transition-state theory on r²SCAN+rVV10 run on bare Cu(111), reaction C4H10N* + H2 → BuNH2 + H* at a full inhibitor layer of butylamine (bound by BuNH2 → C4H10N* + ½ H2; 6.1 per nm²), 1.48 nm² cell, gas at 10 Pa (remark: this method missed its lab check on layers' densities and losses; a higher saddle may lie on the way; an unconfirmed saddle; the saddle may be that of another motion; with estimated vibrations) finished: log10(net TOF / s⁻¹) at 150 °C, without competing reactions = -6.0, log10(net TOF / s⁻¹) at 250 °C, without competing reactions = -4.1, log10(net TOF / s⁻¹) at 350 °C, without competing reactions = -2.8, log10(net TOF / s⁻¹) at 450 °C, without competing reactions = -1.9
DFT (PBEsol) run on Cl segregant at the Ti-terminated Cu(111)/TiN(111) coincidence interface, areal solute density 1/0.66 nm⁻², commensurate 4:3 surface cells, θ = 30°, ε(TiN) = -2.4%, -2.4% (remark: the same calculation in r2SCAN missed its lab check; an idealized interface, with no sites tried inside the TiN; the conductor would break within itself first) finished: Rice-Wang strengthening energy per solute atom (positive = strengthening, negative = embrittling), solute remaining on the Cu surface = -2.50 eV
r²SCAN on HSE06 geometries run on diamond cubic silicon (space group Fd-3m, no. 227), Tc at a substitutional site (Tc_Si), charge +1, spin 1, about Td symmetry, nucleus: Si with 4 Si at 2.35 to 2.37 Å, 3.89 Å from the atom with the most spin, mean of 12 alike (remark: not fully relaxed; the isotropic part lacks core polarization) finished: isotropic part of the ²⁹Si hyperfine tensor = -11.6 MHz, A_dip(²⁹Si) (A∥ = A_iso + 2A_dip) = -1.62 MHz
DFT (LDA) run on Er-doped wurtzite GaN with Er on 50% of cation sites, no applied stress, one SQS realization with cell contents Ga24Er24N48 (remark: not checked against measurements) finished: low-frequency dielectric constant for E ⊥ c, clamped cell = 12.75, static dielectric constant parallel to c at constant strain, ε∥^S = 15.97
LAK on r²SCAN geometries run on amorphous multicomponent oxide with In, Ga and Zn cations in a mole ratio of 1:2:1, O atom (neighbours Ga at 1.94 Å (which has 5 O), Zn at 2.05 Å (4 O), Zn at 2.15 Å (4 O), In at 2.34 Å (6 O); 2.47 Å from the defect) at interstitial H (charge 0; as H on metal; nearest metals Zn at 1.7 Å, Ga at 2.5 Å, Ga at 2.8 Å, Ga at 2.9 Å and In at 2.9 Å) (remark: a learned potential made the glass; this form is never the stable one in HSE06) finished: A_iso(¹⁷O) = -35.1 MHz, smallest-magnitude principal value of the ¹⁷O hyperfine tensor = -15.9 MHz, principal ¹⁷O HFCC (middle in magnitude) = -16.1 MHz, largest-magnitude principal component of the oxygen-17 hyperfine interaction = -73.2 MHz
DFT (PBEsol) run on orthorhombic nickel monosilicide (space group Pnma, no. 62), F hopping between interstitial positions, path: the lowest for long-range travel along one line (remark: a rival form or path lies close; not checked against measurements) finished: activation volume for migration (positive when the barrier increases with pressure) = -2.5 Å³, slope of migration energy vs. tensile biaxial strain in the (001) plane = 16 meV/%, dE_m/dε (uniaxial stress ∥ [100], tensile ε > 0) = 22 meV/%
DD-RSH-CAM run on indium gallium zinc oxide (space group R3m, no. 160), Al interstitial (Al_i) (remark: the guest may have taken a host atom's site; this charge state isn't settled) finished: nearest-neighbor Al-O distance (charge state +3) = 1.75 angstrom
RPBE on rescaled r²SCAN geometries run on beryllium (space group P63/mmc, no. 194), mode I cleavage on (0001), cleaved between atomic layers spaced 1.78 Å apart (remark: not checked against measurements) finished: ideal work of separation to form two surfaces relaxed with (1×1) periodicity = 3.26 J/m2, ideal work of separation W_sep to create two unrelaxed surfaces = 3.30 J/m2, rigid-block cohesive strength estimated at the separation of maximum traction in r2SCAN = 34.8 GPa
harmonic transition-state theory on r²SCAN+rVV10//rev-vdW-DF2 run on reaction SiH2Cl(a) → SiH2(a) + Cl(a) on IrSi(011), Si termination, b < a < c axis convention (remark: the same calculation in rev-vdW-DF2 missed its lab check on barriers) finished: 200 °C forward rate constant, log10(k/s⁻¹) = 11.4, 300 °C forward rate constant, log10(k/s⁻¹) = 11.7, 400 °C forward rate constant, log10(k/s⁻¹) = 11.9, log10(k_rev/s⁻¹) at 300 °C, per site at unit coverages = 8.1
RPBE//rev-vdW-DF2 run on SiHCl2_ad → SiCl2_ad + H_ad on δ-Ni2Si (100) (Ni-terminated, axes b < a < c) (remark: not checked against measurements) finished: reaction energy for separately adsorbed reactants and products = 0.19 eV
hybrid DFT (HSE06) run on h-BN (space group P63/mmc), Ag on B's site (remark: this charge state isn't settled) finished: nearest-neighbor Ag-N distance (charge state +1) = 1.96 angstrom, off-center displacement of Ag (charge state +1) = 1.29 angstrom, nearest-neighbor Ag-N distance (charge state 0) = 2.09 angstrom, off-center displacement of Ag (charge state 0) = 1.23 angstrom, nearest-neighbor Ag-N distance (charge state -1) = 2.10 angstrom, off-center displacement of Ag (charge state -1) = 1.21 angstrom
ωB97M-V//ωB97X-D3(BJ) run on I atom loss on electron ionization of gaseous SnOI2 leaving a rearranged SnOI⁺ cation and 2 free electrons (remark: not checked against measurements) finished: thermodynamic threshold energy at 0 K = 9.22 eV
LAK on r²SCAN geometries run on amorphous GaZnO_x (Ga/Zn = 1/1), O atom (bonded to 2 Ga and 1 Zn; 3.48 Å from the defect) at an O vacancy (charge +2; the missing O was bonded to 2 Ga and 2 Zn; nearest metals Ga at 1.8 Å, Ga at 2.4 Å, Zn at 2.5 Å, Zn at 2.8 Å and Zn at 2.8 Å) (remark: such values missed their lab check; a learned potential made the glass; includes a lasting rearrangement of the glass) finished: oxygen-17 quadrupolar coupling C_Q = 4.16 MHz
LAK run on LiPd2Sn (space group Fm-3m, no. 225), crystal structure from r2SCAN (remark: the lattice has imaginary phonons at 295 K in one or more functionals) finished: average Fermi velocity = 10.0 ×10⁵ m/s
CCSD(T)//PBE0-D3(BJ) run on gas-phase reaction SiH2Cl2 + NH3 → SiH2Cl(NH2) + HCl (remark: not checked against measurements; the barrier from the reactants' complex may be much higher) finished: ΔH‡ (298 K), one step, relative to separated reactants = 43.3 kJ mol⁻¹
r²SCAN-D4//PBE0-D3(BJ) run on gas-phase reaction In(OtBu)3 + H2S → In(OtBu)2(SH) + tBuOH (remark: not checked against measurements) finished: enthalpy of reaction at 298 K = -50.9 kJ mol⁻¹
rev-vdW-DF2 run on Al(C2H5)2(MeCp) adsorbed on Al/Sc-terminated Al3Sc(111) finished: adsorption-induced change in zero-point energy = -0.05 eV, net charge of the adsorbed species by Bader analysis = -0.60 e, work function shift on adsorption at 1 adsorbate per 2.03 nm² = -0.32 eV, harmonic ν_max of the adsorbate = 3132 cm⁻¹
RPBE//rev-vdW-DF2 run on the reaction AlH(N(CH3)3)* → Al(N(CH3)3)* + H* on Mo(110) finished: activation energy (Ea) relative to the adsorbed reactant state = 0.05 eV
DFT (r2SCAN) run on monoclinic P21/c phase of ZrO2 with 12.5% of its cations replaced by Ce plane by plane in adjacent cation planes normal to a of the polar phase, unstrained Zr28Ce4O64 supercell (remark: not checked against measurements) finished: calculated electronic band gap (counting any defect levels) = 2.31 eV
ωB97M-V//PBE0-D3(BJ) run on gas-phase reaction SnH3(vinyl) → SnH2 + C2H4 (remark: not checked against measurements) finished: enthalpy of reaction at 298 K = 58.0 kJ mol⁻¹, ΔG (298 K, 1 bar) = 18 kJ mol⁻¹, ΔG (500 K, 1 bar) = -10 kJ mol⁻¹, ΔG (700 K, 1 bar) = -36 kJ mol⁻¹
r²SCAN ΔSCF on r²SCAN+rVV10 geometries run on α-cristobalite SiO2(101) with 4.9 single silanols per nm², C atom (in C9H22N3, which has no bond to the surface; bonded to 3 N) of reacted N,N'-diisopropyl-N'',N''-dimethylguanidine (turned into C9H22N3 (with H from the slab, with no bond to the surface)), coverage 0.61 per nm² (remark: not checked against measurements; other products may be lower) finished: core-level C 1s binding-energy shift (relative to C bonded to 3 N in gaseous Hguan) = 1.86 eV, initial-state part of the C 1s shift (relative to C bonded to 3 N in gaseous Hguan) = 2.47 eV, final-state (screening) part of the C 1s shift (relative to C bonded to 3 N in gaseous Hguan) = -0.61 eV
transition-state theory with Eckart tunneling on ωB97M-V//ωB97X-D3(BJ) run on exchange reaction TaCl5(g) + Al(C2H5)3(g) → Ta(C2H5)Cl4(g) + Al(C2H5)2Cl(g) (remark: not checked against measurements; overstated, as the saddle lies below the reactants) finished: log10 rate constant (cm3 molecule-1 s-1, 100 °C, high-P limit) = -9.6, log10 rate constant (cm3 molecule-1 s-1, 200 °C, high-P limit) = -9.6, log10 rate constant (cm3 molecule-1 s-1, 300 °C, high-P limit) = -10.0, log10 rate constant (cm3 molecule-1 s-1, 400 °C, high-P limit) = -10.8
ωB97M-V/SMD//B3LYP-D4 run on second transition structure in the reaction where H3PO4 cleaves the Si–N bond of Si(NH2)3–NHSiH3 (a molecular model of silicon nitride) in water, 3 further explicit waters, etchant at 1 mol/L, associative path; at this point: 2 H transfers finished: Wiberg bond order (WBO) of the silicon–nitrogen bond to the leaving group = 0.75, IAO net charge q(Si) of the central atom = 1.72 e, IAO-derived partial atomic charge on the N being displaced = -1.18 e
PBE0-D3(BJ) on r²SCAN+rVV10 geometries run on amorphous-phase Nb2O5, one H2 molecule, at one supercell's bottleneck, ringed by 5 Nb and 5 O atoms and centred 2.12 Å from the nearest atom of the empty host, with a closest H–O contact of 2.22 Å (remark: not checked against measurements; a learned potential made the glass) finished: bottleneck energy of the easiest permeation path through the glass, relative to the permeant in vacuum = 0.48 eV, energy barrier for diffusion along the easiest path through the glass (highest point minus lowest-energy site) = 0.68 eV
r²SCAN+rVV10 run on wurtzite AlN with Sc on 8.33% of the cation sites, stress-free, one quasi-random Al44Sc4N48 cell, uniform polarization reversal through the layered hexagonal structure finished: V/N_cation at the transition state = 20.20 Å³, transition-state c/a ratio = 1.303, calculated electronic band gap (at the transition state) = 3.24 eV
HSE06-D3//r²SCAN+rVV10 run on CF2 on an initially clean (10-10) surface of AlN, coverage 1.08 per nm², reacted: split into CF (on Al and N) and F (on Al), 1 C-F bond opened (remark: not checked against measurements; other products may be lower) finished: reactive adsorption energy E_ads vs. gas-phase adsorbate (more negative = stronger binding) = -5.06 eV
CCSD(T)//ωB97X-D3(BJ) run on the gas-phase dissociative ionization e⁻ + GeF3(NH2) → GeF3 + NH2⁺ + 2 e⁻ (remark: not checked against measurements) finished: thermodynamic threshold energy at 0 K = 15.12 eV
r²SCAN+rVV10 run on clean C54-TiSi2(001), reaction [C2H3O2]* + Ru(tmm)(CO)3 → [C2H3O2]Ru(tmm)(CO)2* + CO (Ru(tmm)(CO)3 = tricarbonyl(trimethylenemethane)ruthenium) at a full inhibitor layer of acetic acid (bound by AcOH → C2H3O2* + H*; 3.2 per nm²), lateral cell area: 1.57 nm² (remark: the slab has a lower form) finished: QTAIM charge of the reacting O atom at the transition state = -1.16 e, QTAIM charge of the reacting Ru atom at the transition state = 0.87 e, QTAIM charge of the reacting C atom at the transition state = 1.14 e
ωB97X-D3(BJ) run on gas-phase ligand exchange MoH2Cp2 + AlH3 → MoH3Cp + AlH2Cp finished: TS entropy at 298 K and 1 bar relative to separated reactants (singlet pathway, step 1 of 2) = -142.8 J/(mol K), ΔZPE‡ relative to separated reactants (singlet path, step 1 of 2) = 5.0 kJ mol⁻¹
DFT (r2SCAN) run on molybdenum disilicide (space group I4/mmm, no. 139), W hopping between interstitial positions (remark: not checked against measurements) finished: barrier to migration parallel to the (001) plane = 1.48 eV, 3D migration barrier = 2.98 eV, ΔE (true interstitial − most stable form, on a host atom's site) = 0.10 eV, migration barrier for purely interstitial diffusion, without occupying a host lattice site = 1.39 eV
r²SCAN+rVV10 run on bare tungsten(110), reaction MoF6 → MoF5* + F* at a full inhibitor layer of butanethiol (bound by BuSH → C4H9* + S* + ½ H2; 2.7 per nm²), lateral cell area: 1.48 nm² (remark: an unconfirmed saddle; its electronic state is in doubt; the inhibitors move aside, over an unknown barrier) finished: length of the reacting Mo–F bond in the transition-state structure = 1.90 angstrom, length of the reacting Mo–W bond in the transition-state structure = 3.92 angstrom, length of the reacting F–W bond in the transition-state structure = 3.80 angstrom
rev-vdW-DF2 run on (111) face of bare silver, ordered monolayer of the thiol C10H5F17S (R-SH → RS* + ½ H2, R = 1H,1H,2H,2H-perfluorodecyl), molecular coverage 2.78 nm⁻², 1 per periodic cell (remark: not checked against measurements) finished: work function of the bare surface = 4.77 eV